Simulation summary

TiMo2S3Se3 (Cm) by rVV10 → energy of formation -0.86 eV per atom
Ag4CuAuNb2Te8 (I-4m2) by r2SCAN → energy of formation -0.32 eV per atom